DFT results

Q: What does r2SCAN give for an O atom (bonded to 1 In, 1 Ga and 2 Zn; 2.36 Å from the defect) at an O vacancy holding two H (charge +2; as one H on metal and a hydroxyl; the missing O was bonded to 3 In and 1 Zn; nearest metals In at 2.1 Å, In at 2.1 Å, Zn at 2.5 Å, In at 2.6 Å and Zn at 3.2 Å) in amorphous indium gallium zinc oxide with an atomic ratio of In:Ga:Zn = 2:1:3 (remark: such values missed their lab check; a learned potential made the glass)?
A: The C_Q(¹⁷O) is 2.32 MHz and the asymmetry parameter η of the electric field gradient tensor is 0.59.

Q: What does r²SCAN+rVV10 give for an unsupported 6-cation-layer (001) slab cleaved from ferroelectric o-HfO2 (Pca21) (c-axis polarization, (1×2) surface cell, passivated with 2 OH⁻ at the positive polar face and 2 H⁺ at the negative polar face, 1 Al on Hf sites plus 1 F on O sites in a 52 Å² cell, dopants in the top cation layer at the negative polar face) (remark: this method missed its lab check; includes a rearrangement of a face with the dopants in the middle)?
A: The Al segregation energy ΔE_seg (mid-film reference, negative when energetically preferred) is -1.308 eV per Al.

Task: estimate the PBEsol result for perovskite SrZrO3 with 1 Sc for Zr and 1 F for O in 8 formula units (lowest arrangement found, stress-free, space group P1, pseudocubic axes a ≤ b ≤ c) (remark: the same calculation in PBEsol on the r2SCAN+rVV10 structure missed its lab check).
Answer: ion-clamped dielectric constant in the a direction 4.58, ε∞ along b 4.46 and high-frequency dielectric constant along c 4.59

Q: What does HSE06//r²SCAN+rVV10 give for the removal of one surface atom as H2O(g) on HCl/β-Ga2O3(010) (reconstructed, initially bare, HCl coverage 10.2 nm⁻²) (1.37 nm² surface cell) (remark: not checked against measurements; a rebuilt layer, which a real surface needn't reach; an upper bound)?
A: The ΔE_removal at the most favorable site found, with any ligands drawn from the surface is 1.22 eV.

Q: What does RPBE on r²SCAN+rVV10 geometries give for a Pca2_1 Hf0.5Zr0.5O2(111) ferroelectric capacitor with Ir(111) electrodes under short-circuit boundary conditions (6 cation planes thick, ordered alloy, fcc Ir strained to fit the film, abrupt single-domain model, polarization counted from cubic fluorite, with 1 O added for each outermost cation at its top interface) (remark: not checked against measurements; such voltages were far off in lab checks, mostly with the wrong sign)?
A: The built-in potential Vbi (n-type Schottky barrier at the top electrode minus that at the bottom, at D = 0) is 0.82 V.

Task: estimate the rev-vdW-DF2 result for the reaction AlH2* → AlH* + H* on Al/Cu-terminated η2-CuAl(001) (axes b < c < a).
Answer: length of the breaking Al-H bond in the transition state 2.54 Å, magnitude of the imaginary vibrational wavenumber at the saddle point, slab kept rigid 473 cm-1, net Bader charge on the adsorbate in the activated complex -0.47 e and ZPE correction to the forward barrier -0.05 eV

Q: What does HISS give for the Ge_Si–H_i center in α-quartz SiO2 (P3221, no. 154) (total spin moment of 1 μB in the 0 charge state and 0 μB in the -1 charge state) (remark: it has rearranged away from the named sites; one charge is never the lowest (negative U); such values missed their lab check)?
A: The vertical optical emission energy, conduction band to defect, charge 0 before capture is 1.70 eV, the vertical photoionization energy for electron emission from charge state -1 is 5.39 eV, the photon energy of vertical emission on hole capture at charge -1, if radiative is 3.58 eV and the E_opt (vertical), hole photoionization to the valence band from charge 0 is 7.28 eV.

Task: estimate the PBEsol on rescaled r²SCAN geometries result for an unsupported 0.79-nm-thick nanosheet with (001) faces, made of W2N (I41/amd, no. 141) (thickness 12 atomic layers, W-terminated on both sides and cleaved 0.14 Å above the next N plane, T = 300 K, transport along the less conducting of the in-plane <100> axes) (remark: not checked against measurements).
Answer: G_ball/W (ΔEF = -0.2 eV) 6.59 G₀/nm, G_ball/W (ΔEF = -0.1 eV) 6.56 G₀/nm, G_ball/W (ΔEF = +0.1 eV) 4.64 G₀/nm and G_ball/W (ΔEF = +0.2 eV) 5.18 G₀/nm

Task: estimate the LAK on r²SCAN geometries result for an In atom (with a share of the trapped electrons; neighbours O at 2.10, 2.10 and 2.10 Å; nearest metal In at 2.83 Å; 2.84 Å from the defect) at interstitial H (charge -1; as a hydroxyl; nearest metals In at 2.6 Å, Ga at 2.6 Å, In at 2.7 Å, Ga at 2.8 Å and In at 2.8 Å) in amorphous indium gallium zinc oxide with an atomic ratio of In:Ga:Zn = 2:3:1 (remark: such values missed their lab check, which had only other elements; a learned potential made the glass; metals trap two of the electrons, and in HSE06 such forms are almost never as stable as charge +1; includes a lasting rearrangement of the glass).
Answer: ¹¹⁵In quadrupole coupling C_Q (eQV_zz/h) -188 MHz and asymmetry parameter η of the electric field gradient tensor 0.76

Q: What does r²SCAN+rVV10 give for tetragonal (P42/nmc) ZrO2 with La on 12.5% of the cation sites and compensating vacancies on 3.12% of the O sites (clamped to the polar phase's (001) plane at 0% biaxial strain, in its own lowest orientation, one quasi-random Zr28La4O62 cell) (remark: this method missed its lab check; the polar phase is strongly distorted)?
A: The energy relative to the polar o-phase (Pca2_1) film is -27.7 meV per formula unit.

Q: What does r2SCAN give for the recoil ejection of GeCl3 from the surface of p(2×2)-reconstructed Ge(100) slab (initially adsorbate-free, tilted dimers) with Cl added at a surface density of 9.4 nm⁻² (recoil group: whole GeCl3, direction: outward normal, surface attachment: 1 Ge-Ge bond, depth of group's Ge below highest atom: 1.39 Å, cell: 1.28 nm², temperature: 0 K) (remark: this method missed its lab check on differences between elements' cohesive energies)?
A: The energy to remove a neutral GeCl3 fragment to infinity without any relaxation is 2.15 eV.

Q: What does optB88-vdW on rev-vdW-DF2 geometries give for an ordered monolayer of the thiol C8H18S (R-SH → RS* + ½ H2, R = octyl) on pristine (111) facet of Ni (2-molecule cell, 5.5 molecules/nm²) (remark: not checked against measurements; noisy by about 0.05 eV)?
A: The work function of the bare surface is 5.39 eV.

Task: estimate the RPBE result for aluminum segregated at the W(001)∥TiN(001) coincidence interface (interfacial solute density of one atom per 0.80 nm², 8:9 surface cells in coincidence at 45°, TiN side strained by -0.2% and -0.2%) (remark: not checked against measurements; an idealized interface, with no sites tried inside the TiN).
Answer: E_seg at the most favorable segregation site, relative to a substitutional site in bulk W (negative if bound) -1.00 eV

Q: What does HSE06 ΔSCF on r²SCAN+rVV10 geometries give for a C atom (bonded to 3 H and C) of intact adsorbed EtOH on OH-terminated α-Al2O3(1-102) with terminal and bridging OH densities of 4.1 and 4.1 nm⁻², respectively (θ = 0.82 nm⁻²) (remark: not checked against measurements)?
A: The C 1s chemical shift relative to C bonded to 3 H and C in gas-phase EtOH is -0.39 eV.

Q: What does optB88-vdW//rev-vdW-DF2 give for the surface step Si(CH3)2(CHCH2)* → Si(CH3)(CHCH2)* + CH3* on aluminum/copper-terminated θ-CuAl2(101) (remark: the same calculation in rev-vdW-DF2 missed its lab check)?
A: The forward activation barrier from the adsorbed reactant is 0.97 eV.

Task: estimate the DD-PBE0 on HSE06 geometries result for the C_O–H_i center in ferroelectric orthorhombic HfO2 (charge 0, spin 1/2, on the O site with 3 Hf at a mean 2.10 Å, about C1 symmetry, nucleus: O with 4 Hf at 2.14 to 2.28 Å and 1 H at 2.34 Å, 2.73 Å from the atom with the most spin) (remark: this charge is never the stable one; the electron may be partly the host's own).
Answer: ¹⁷O A_iso -8.03 MHz, ¹⁷O dipolar hyperfine coupling T (A∥ = a_iso + 2T) -3.40 MHz, e²qQ/h for ¹⁷O -1.43 MHz and Voronoi atomic spin population ρ 0.020 electrons